DFT results

[transition-state theory on HSE06-D3(BJ)//r2SCAN+rVV10] amorphous HfO2 (6.7 OH/nm²) after the reaction O-H* + Ru(PhEt)(Et-chd) → O-Ru(PhEt)(Et-chd·H)*, H2 adsorbed, 1.19 nm² cell (remark: not checked against measurements; one patch of a glass that a learned potential made; the precursor's own reaction is doubtful): Arrhenius parameter Ea of molecular desorption at 250 °C = 0.09 eV, log10 of the rate constant for non-dissociative desorption in s⁻¹ at 150 °C = 12.3, log10 of the rate constant for non-dissociative desorption in s⁻¹ at 250 °C = 12.5, log10 of the rate constant for non-dissociative desorption in s⁻¹ at 350 °C = 12.6, log10 of the rate constant for non-dissociative desorption in s⁻¹ at 450 °C = 12.7